Calculated properties

crystal	symmetry	system	theory	ionization potential [eV]
ordered Mg₀.₂₅Hg₀.₅Zn₀.₂₅S (112̄0)	R3m	10.1-Å-thick slab	HSE06	6.4
InBi₃S₆ (010)	P2₁/m	8.0-Å-thick slab	SCAN+rVV10	5.8
Zn₂SrCs₂Se₄ (110)	C2/m	12.2-Å-thick slab	WC	4.6
HfCaO₃ (112̄0)	R3̄	8.3-Å-thick slab	LDA	6.4
CaO₄Cl₂	Ccce	isolated sheet, number of layers: 2	r2SCAN+D4	4.9
Na₂FrSbS₄ (100)	I4̄2m	7.3-Å-thick slab	PBEsol	5.9
Cs2NaScH6	-	(110) film, about 9 Å thick, with Br for the outermost H	r²SCAN	4.9
TlHgCl3	Pnma	(001) surface, 13.9 Å film	HISS	7.3
FeSr₂O₃ (010)	Immm	7.6-Å-thick slab	MVS	1.8
MgBa₂AsSb (100)	Cmc2₁	7.1-Å-thick slab	HSE06	3.8
BiCuSr (112̄0)	P6₃/mmc	6.9-Å-thick slab	HSE06	4.0
Al2AsBi	I-42d	(110) surface, 4.3 Å film	LDA	5.3